Calculated properties

According to r²SCAN, Zn7Ga4Al in No. 164 has a n(Al 3p) per atom summed over filled states of 2.7 and a mean energy of the filled aluminum 3p states measured from the Fermi level of -4.52 eV.